First-principles data

[HSE06] CsBeBr3 (R3m): computed direct gap Eg^dir = 5.90 eV
[HSE06] Bi2I5Cl (Cm, no. 8): computed direct gap Eg^dir = 3.14 eV
[HSE06] Cu2MoTe4 (I-42m): computed direct gap Eg^dir = 0.99 eV
[HSE06] huntite-type YGa3B4O12: computed direct gap Eg^dir = 7.00 eV
[HSE06] Al2TeO6 (P-31m, no. 162): computed direct gap Eg^dir = 3.60 eV
[r2SCAN+rVV10] SiBPF10 (Cm): computed direct gap Eg^dir = 6.65 eV
[HSE06] SnSb2Te4 (R-3m, no. 166): computed direct gap Eg^dir = 0.63 eV, ρ = 6.26 g/cc, E_hull (compound itself excluded from the hull) = 2 meV per atom; vs expt.: density 6.493 g/cm³ (trigonal, calculated from lattice parameters)
[HSE06] GeTe2O6 (P21, no. 4): computed direct gap Eg^dir = 4.53 eV
[HSE06] TaTl3S4 (I-43m, no. 217): computed direct gap Eg^dir = 3.37 eV; vs expt.: optical gap 2.6 eV (optical transmittance edge)
[HSE06] ReBaH9 (P63/mmc, no. 194): computed direct gap Eg^dir = 5.03 eV, computed Eg (with SOC) = 4.75 eV
[HSE06] SnCuHoCl6 (P3, no. 143) (remark: 4f levels left out): computed direct gap Eg^dir = 4.03 eV
[HSE06] LaKS2 (R-3m, no. 166): computed direct gap Eg^dir = 3.81 eV